Computed values

We ran DFT (LDA) on Hf₃ZrCN₃ (space group #160) (uniaxially strained by +0.5% along [0001]) and found that its density of states within about 0.2 eV of the Fermi level is 0.275 states/eV per atom, its energy relative to the unstrained cell is 0.366 meV/atom and its uniaxial stress, positive in tension is 1.974 GPa.